Computed values

Within DFT-HSE06, TiAgAl3 intermetallic (P3m1) is found to have a formation energy of -0.01 eV per atom.
Within DFT-HSE06, Nb4NiRu intermetallic (P2/m) is found to have a theoretical band gap of 0.00 eV.